Calculated properties

Calculations on Ru diffusion by exchange with a vacancy in tetragonal AlTiN2 (space group I41/amd) (atomically ordered alloy, impurity substituting for nitrogen and paired with a vacant nitrogen site) with HSE06 on r²SCAN geometries (remark: not checked against measurements; a lower path may be missing; a hybrid on so coarse a k-mesh is unreliable in a metal; activation energies built on it missed their lab check) yield a migration barrier (in all three dimensions) of 4.03 eV and a top of the highest hop in which the guest moves (above the lowest guest-vacancy pair) of 4.03 eV. With DD-PBE0, we obtain for diffusion of the Ge interstitial or interstitialcy in bulk diamond-cubic Si (charge 0) (remark: not checked against measurements) a migration barrier of 0.55 eV. With DFT-PBEsol, we obtain for Li(i) in cubic LiAl3 (space group Pm-3m) (remark: the same calculation in r2SCAN missed its lab check on diffusion in compounds) a migration barrier of 0.24 eV and an activation energy of diffusion, formation plus migration (stoichiometric crystal at 300 °C) of 2.19 eV. With DFT (r2SCAN), we obtain for Mg migration by the interstitial mechanism in wurtzite AlN (space group P63mc) (path: the lowest for long-range travel within one plane, charge +2) (remark: not checked against measurements) a migration barrier of 1.86 eV. With DFT-PBEsol, we obtain for F hopping between interstitial positions in θ-alumina (space group C2/m) (path: the lowest for long-range travel along one line, charge -1) (remark: not checked against measurements) a migration barrier of 0.52 eV, a migration volume (positive if pressure raises the barrier) of -2.8 Å³, a slope of the migration barrier with tensile biaxial strain in the (001) plane of 37 meV/% and a slope of the migration barrier with tensile strain under uniaxial stress along [100] of 97 meV/%. Calculations on a vacant Si site on the Si-terminated (112) facet of LaSi2 (structure type ThSi2) (non-reconstructed surface, lowest-γ termination) with RPBE (remark: the same calculation in r2SCAN missed its lab check on pure metals' adatoms; a lower path may exist; this ideal face wouldn't be stable in equilibrium) yield a migration barrier (along [-110]) of 3.10 eV and an activation energy of diffusion, formation plus migration (along [-110], stoichiometric crystal at 300 °C) of 3.96 eV. Calculations on diffusion of the interstitial C in bulk CsCl-type RuAl with DFT-PBEsol (remark: not checked against measurements) yield a migration barrier of 1.73 eV. With hybrid DFT (HSE06), we obtain for vacancy-assisted diffusion of substitutional P on N sites in cubic boron nitride (space group F-43m) (path: the lowest for long-range travel, charge +1) (remark: not checked against measurements) a migration barrier of 7.29 eV, a migration volume (positive if pressure raises the barrier) of 3.5 Å³, a slope of the migration barrier with tensile biaxial strain in the (001) plane (minimum over orientations) of -380 meV/%, a slope of the migration barrier with tensile biaxial strain in the (001) plane (maximum over orientations) of 253 meV/%, a slope of the migration barrier with tensile strain under uniaxial stress along [110] (minimum over orientations) of -253 meV/% and a slope of the migration barrier with tensile strain under uniaxial stress along [110] (maximum over orientations) of 167 meV/%. With PBEsol on r²SCAN geometries, we obtain for Co migration by the vacancy mechanism in NbN (space group P-6m2) (on N's site, paired with a vacancy of N) (remark: not checked against measurements; a lower path may be missing; activation energies built on it missed their lab check) a migration barrier (within the (001) plane) of 2.87 eV and a top of the highest hop in which the guest moves (above the lowest guest-vacancy pair) of 0.42 eV. With RPBE, we obtain for diffusion of the Al self-interstitial along the coincidence interface of Al3Sc(111) with Ti-terminated TiN(111) (surface cell ratio 1:4, misorientation 0°, ε1 = -3.4% and ε2 = -3.4% in TiN) (remark: the same calculation in r2SCAN missed its lab check; an idealized interface) a migration barrier (along [10-1]) of 0.08 eV, a migration barrier (along [-12-1]) of 0.08 eV, a migration barrier in the easiest direction minus the bulk's of 0.03 eV and a migration barrier in the easiest direction minus the bulk's, plus the segregation energy of -0.55 eV. With DFT (r2SCAN), we obtain for Ag hopping between interstitial positions in tetragonal molybdenum disilicide (space group I4/mmm) (remark: not checked against measurements) a migration barrier (within the (001) plane) of 2.53 eV and a migration barrier (in all three dimensions) of 3.23 eV. With HSE06 on r²SCAN geometries, we obtain for Si diffusion by exchange with a vacancy in trigonal ditantalum nitride (space group P-31m) (replacing tantalum, with a tantalum-site vacancy as its partner) (remark: not checked against measurements; a hybrid on so coarse a k-mesh is unreliable in a metal; activation energies built on it missed their lab check) a migration barrier (in all three dimensions) of 3.80 eV and a top of the highest hop in which the guest moves (above the lowest guest-vacancy pair) of 3.80 eV.